[r2SCAN] Mg2TcO4 (110) surface [Imm2, orthorhombic]: surface energy = 1.50 J/m2